DFT results

At the HSE level, AlGaPSb (R3m) (biaxially strained by +3% in the (101̄0) plane) (remark: doubtful: the step to a band edge, which was taken from another method's bands, may not hold here) shows a computed band-gap energy of 0.53 eV.